First-principles data

tetragonal phase of ZrO2 (space group P42/nmc) with Al substituting 12.5% of cation sites, charge-compensating vacancies on 3.12% of O sites, and the dopants grouped together on neighbouring sites, stress-free, Zr28Al4O62 cell
functional: r²SCAN+rVV10
remark: not checked against measurements
smallest pseudocubic lattice constant: 5.058 Å
intermediate pseudocubic lattice parameter: 5.060 Å
largest of the three pseudocubic cell lengths: 5.184 Å